HSE06 predicts that the (100) surface of HfRh2Al5 [I4/mmm] (4.1 Å film) has a theoretical VBM–CBM gap of 0.00 eV.
HSE06 gives a (0001) slab of Au3Ag [#194] (4.8 Å slab) a theoretical VBM–CBM gap of 0.00 eV.
PBEsol predicts that TiNb [#139] has a theoretical VBM–CBM gap of 0.00 eV.
HSE06 predicts that the (100) surface of ScCo4Sb2 [P42/mnm] (3.6 Å film) has a theoretical VBM–CBM gap of 0.00 eV.
HSE06 predicts that a (001) slab of Sc2Se3 (scandium(III) selenide) [#70] (22.8 Å slab) has a theoretical VBM–CBM gap of 1.62 eV. Measurements on bulk Sc2Se3 (Fddd) find a band gap of 2.13 eV.
HSE12 gives alpha-gadolinium sesquisulfide a theoretical VBM–CBM gap of 1.43 eV. In the lab, Gd2S3 (phase not stated) shows a band gap of 2.55 eV.
MS-PBEl gives a (010) slab of CdZn3S3Se [#8] (9.8 Å slab) a theoretical VBM–CBM gap of 2.54 eV.
HSE06 gives a (100) slab of Sr2MgIn2 [#127] (11.9 Å slab) a theoretical VBM–CBM gap of 0.00 eV.